## C6H18FeHgN4Sb2Se5 in P-1
r2SCAN+rVV10 shifted to the HSE06 gap results
calculated absorption threshold measured from the band-gap energy: 0.25 eV
threshold energy for direct absorption of 10 per micrometer: 2.97 eV
589 nm absorption coefficient due to k-conserving transitions: 0.00 per μm
ideal solar cell efficiency η (thickness L = 0.5 μm, direct absorption): 12.3 %

## Pd$_2$AcSr in No. 38
r²SCAN results
V$_{zz}$ at the Sr nucleus: -1.02 ×10²¹ V/m²
asymmetry parameter of the electric field gradient at Sr: 0.05
magnitude of e²qQ/h at the Sr site: 7.53 MHz
highest-frequency Sr NQR line: 1.25 MHz
V$_{zz}$ at the Ac nucleus: 4.56 ×10²¹ V/m²
asymmetry parameter of the electric field gradient at Ac: 0.43